Calculations on V7Al45 intermetallic [No. 12] with r2SCAN+rVV10//rev-vdW-DF2 (remark: not checked against measurements) yield a harmonic formation free energy at 200 °C of -0.144 eV per atom, a harmonic formation free energy at 300 °C of -0.140 eV per atom and a harmonic formation free energy at 400 °C of -0.136 eV per atom.
Calculations on zinc blende GaN with Zn on 4.17% of the cation sites and Zr on 4.17% of the cation sites (stress-free, one quasi-random Ga44Zn2Zr2N48 cell) with r²SCAN (remark: the same calculation in HSE06 missed its lab check) yield a theoretical energy gap (counting any defect levels) of 1.65 eV.
With HSE06 on r2SCAN geometries, we obtain for an O atom (bonded to 2 In and 2 Ga; 3.13 Å from the defect) at an O vacancy (charge +2; the missing O was bonded to 2 In and 1 Ga; nearest metals Ga at 2.5 Å, In at 2.5 Å, In at 2.6 Å, Ga at 2.7 Å and In at 3.4 Å) in amorphous In-Ga oxide (In:Ga = 1:1) (remark: such values missed their lab check; a learned potential made the glass) a ¹⁷O NMR quadrupolar coupling parameter C_Q of -2.09 MHz.
Calculations on the reaction PH2(tBu) → C4H10P* + H* (by P-H scission, with the H going to the surface's O; PH2(tBu) = (tert-butyl)phosphine) on a-Al2O3 slab with 7.2 surface OH per nm² (supercell area 1.11 nm², p_gas = 10 Pa) with transition-state theory on ωB97M-V//r2SCAN+rVV10 (remark: r2SCAN+rVV10 missed its lab check on sticking probabilities; a lower path may exist; one patch of a glass that a learned potential made; the product can fall back, so it assumes a further step that takes 1 s; the slab has a lower form) yield a log10 of the net rate per site in s⁻¹ at 150 °C, ignoring competing reactions of -17.3, a log10 of the net rate per site in s⁻¹ at 250 °C, ignoring competing reactions of -16.6, a log10 of the net rate per site in s⁻¹ at 350 °C, ignoring competing reactions of -16.0 and a log10 of the net rate per site in s⁻¹ at 450 °C, ignoring competing reactions of -15.6.
Calculations on an ordered monolayer of the phosphonic acid C6H7O3P (R-PO(OH)2 → RPO3H* + H*, R = phenyl, H* on a surface anion) on clean monoclinic HfO2(001) with BEEF-vdW on rev-vdW-DF2 geometries (remark: this kind of calculation missed its lab check; at one density or more, includes a rearrangement of the surface; at one density or more, protons moved, so the layer isn't quite the equation's product) yield an energetically most favourable coverage on a per-molecule basis, of 2.53 and 3.79 of 2.53 molecules/nm².
With HSE06, we obtain for S-substitutional Al in freestanding ML 1T-SnS2 (remark: a further charge may be stable) a most positive thermodynamically stable charge of 0.00 e and a lowest stable charge state of -1 e.
With HSE06 ΔSCF on r2SCAN+rVV10 geometries, we obtain for a Br atom (bonded to Si of the surface) of reacted HBr (split into Br (on Si) and H (on Si)) on clean Si(100)-p(2×2) with buckled dimers (surface coverage 0.85 nm⁻²) (remark: its lab check passed, but had no case like this; other products may be lower) a Br 3d5/2 core-electron binding energy (CEBE) from the adsorbate-free substrate's vacuum level on a scale anchored to one measured line of 74.13 eV.
With ωB97M(2)//PBE0-D3(BJ), we obtain for the gas-phase reaction GeH2(CO) → GeH2 + CO (remark: not checked against measurements) a DH_298 (bond dissociation enthalpy) of 67.8 kJ/mol.
With PBE0-D3(BJ)//ωB97X-D3(BJ), we obtain for the gas-phase electron–WCl3Br collision process yielding the WCl3⁺ fragment ion, a neutral Br atom and 2 free electrons (remark: not checked against measurements; a ground state's spin is unsure) a thermochemical threshold at 0 K of 11.48 eV.
Calculations on germanium diffusion along the Σ5 (210)[001] symmetric tilt grain boundary in fcc copper with r²SCAN (remark: this method missed its lab check) yield a [001] diffusion activation energy, migration plus any defect formation of 0.97 eV, a [1-20] diffusion activation energy, migration plus any defect formation of 1.06 eV, an activation energy difference relative to bulk diffusion, along the easiest direction of -0.78 eV and an effective boundary activation energy with segregation, Qgb + E_seg, minus the bulk activation energy (lowest-Q direction) of -1.20 eV.
With r2SCAN-D4/SMD//B3LYP-D4 with no outer waters, we obtain for the aqueous conversion of [Cu(C2H7NO)(H2O)4]²⁺ (octahedral, doublet, ligand bound by 1 alcohol OH and 1 amine N, protonated at coordinated alcohol O) to [Cu(C2H7NO)(H2O)3]²⁺ (square pyramidal, doublet, ligand bound by 1 alcohol OH and 1 amine N, protonated at coordinated alcohol O) (balanced by liquid water; ligand, in any protonation state: ethanolamine) (remark: not checked against measurements) a ΔG° at 25 °C of 3.8 kJ/mol.
With r2SCAN+rVV10, we obtain for a Pca2_1 ZrO2 (011) slab in vacuum (8 cation layers) (polar axis along c, N-for-O substitution on the positive face and H⁺ adsorption on the negative face, 1 of each per 38 Å² cell) (remark: not checked against measurements) a ⟨dM–O⟩ for μ_2-O at the positive polar surface of 2.01 Å, an average q_Bader of O bound to 2 cations (P+ face) of -1.28 e, a ⟨dM–O⟩ for μ_3-O at the positive polar surface of 2.14 Å and an average q_Bader of O bound to 3 cations (P+ face) of -1.32 e.
With LAK on r2SCAN geometries, we obtain for a Ga atom (bonded to 5 O; 2.42 Å from the defect) at an O vacancy (charge +2; the missing O was bonded to 3 Ga; nearest metals Ga at 2.3 Å, Ga at 2.4 Å, Ga at 2.7 Å, Ga at 3.0 Å and Ga at 3.3 Å) in amorphous form of Ga2O3 (remark: such values missed their lab check; a learned potential made the glass; the sign means little, as η is near 1) a C_Q(⁷¹Ga) of 16.6 MHz.
Calculations on the reaction Ru(dmpd)2 → C14H21Ru* + H* (by C-H scission; Ru(dmpd)2 = bis(2,4-dimethylpentadienyl)ruthenium) on Cu2O(100) slab with 5.6 bridge-bonded OH per nm² (native Cu oxide model) (1.43 nm² surface unit cell) with r2SCAN+rVV10 (remark: this method missed its lab check on barriers) yield an activation barrier from the adsorbed state of 1.44 eV and an apparent activation energy relative to the separated reactants of 0.42 eV.
Calculations on C on Si's site next to interstitial Na in alpha-quartz SiO2 [P3221] (charge 0, C1 symmetry) with RPBE at r2SCAN's lattice yield a shortest C–O bond length at the defect of 1.333 Å.
Calculations on a Hf atom (bonded to 6 O at 1.96 to 2.16 Å; 6.0 Å into the amorphous HfO2 from the interface) in a stack of amorphous HfO2 on amorphous InGaZn4O7 with r2SCAN ΔSCF on HSE06 geometries (remark: atoms' shifts narrowly missed their lab check; one small model of the interface; the frozen core made Hf's shifts 21% too large in test molecules) yield a ΔBE(Hf 4f) vs. the amorphous HfO2 interior mean of -0.64 eV.
With HSE06 + Boltzmann transport with a constant mean free path, we obtain for Ti3AlN [Pm-3m] (r2SCAN structure) (remark: not checked against measurements; the lattice has imaginary phonons at 295 K in one or more functionals) a transverse Lorentz-force magnetoresistance Δρ/ρ (mean over three axes, B × MFP = 100 T nm) of 2.2 %, a transverse Lorentz-force magnetoresistance Δρ/ρ (mean over three axes, B × MFP = 1000 T nm) of 78 %, an orbital LMR at B × MFP = 100 T nm (mean of three axes) of 1.3 % and an orbital LMR at B × MFP = 1000 T nm (mean of three axes) of 32 %.
With transition-state theory on r2SCAN+rVV10, we obtain for the reaction Mo(CO)6 → Mo(CO)6* (between the inhibitors) at a full inhibitor layer of butylamine (bound by BuNH2 → C4H10N* + ½ H2; 5.9 per nm²), less one molecule per cell, on bare Mo(110) (1.54 nm² cell, gas at 10 Pa) (remark: not checked against measurements; from a constrained structure, not a true saddle; the top may be a constrained point on the way into the layer; with estimated vibrations) a log10 of the reverse rate constant in s⁻¹ at 250 °C of -31.5 and a log10 of the reactive uptake coefficient at 250 °C of -16.6.
With scalar-relativistic Hartree-Fock, we obtain for the B + Ti system (two neutral atoms in free space) (lowest state found, head-on (180° c.m. scattering), c.m. energies) (remark: not checked against measurements) a turning-point distance for a collision energy of 3 eV of 1.521 Å, a turning-point distance for a collision energy of 10 eV of 1.188 Å, a turning-point distance for a collision energy of 30 eV of 0.934 Å, a turning-point distance for a collision energy of 100 eV of 0.706 Å, a turning-point distance for a collision energy of 300 eV of 0.4987 Å and a turning-point distance for a collision energy of 1000 eV of 0.3071 Å.
Calculations on the reaction Si-CH3 + H2O → Si-OH + CH4 of one molecule with one Si-CH3 bond in carbon-doped oxide (SiCOH) with one CH3 per Si (amorphous Si22C22O33H66 model) (for one representative 1.84 Å Si–C bond, attacked Si coordinated by 3 O and 1 C, leaving C by 3 H and 1 Si, at 109°, 112° and 112° to the breaking bond) with PBE0-D3(BJ) on r2SCAN+rVV10 geometries (remark: the same calculation in r2SCAN+rVV10 missed its lab check on reaction energies; the glass is a bond-switching model) yield an overall reaction energy from the separated molecule and glass to the reacted glass and gaseous by-product (negative if exothermic) of -1.08 eV.
Calculations on Si–H bond cleavage in SiF3-H by F⁻ in aqueous solution (3 extra explicit H2O, [etchant] = 1 M, associative pathway) with ωB97M-V/SMD//B3LYP-D4 (remark: this method missed its lab check) yield a gas-phase electronic component of the free-energy barrier at 25 °C of 148.0 kJ/mol, a continuum solvation correction ΔΔG_solv to the free-energy barrier at 25 °C of -77.7 kJ/mol, a zero-point component ΔE_ZPE of the Gibbs activation energy at 25 °C of -5.4 kJ/mol, a ΔH_therm contribution to ΔG‡(25 °C) of -8.6 kJ/mol and an entropic component of the activation free energy (−TΔS, 25 °C) of 19.9 kJ/mol.
With B3LYP-D4/C-PCM, we obtain for the first transition state in the aqueous cleavage of the Si-O bond of Si(OSiH3)F2-OSiH3 (a cluster model of SiO2) by two HF (3 further explicit waters, etchant at 1 mol/L, its parts already together, associative path; at this point: Si-F forms) an internuclear distance of the scissile Si–O bond to the leaving group of 1.615 Å, a magnitude of the imaginary frequency ν‡ of 149 cm-1, an interatomic distance r(Si-F) for the developing bond of 2.220 Å and an entering group–reaction centre–leaving group angle of 82 deg.
Calculations on the band of the C-H stretch of CH3 bonded to N (the lower in wavenumber of 2 such; 2 modes per cell) at the reacting site before the step NMe2* + H* → HNMe2 (earlier: HNMe2 dissociates at a bond to H) on clean (0001) surface of ruthenium (1.0 nm² supercell) with rev-vdW-DF2 yield a ⟨d⟩ of the stretching bonds of 1.120 Å.
With HSE06 on r2SCAN+rVV10 geometries, we obtain for the polar Pca2₁ phase of Hf0.5Zr0.5O2 with 3.12 cat.% Al and 3.12 cat.% Ta (zero pressure, one Hf15Zr15AlTaO64 SQS) (remark: not checked against measurements) a theoretical energy gap (counting any defect levels) of 5.26 eV.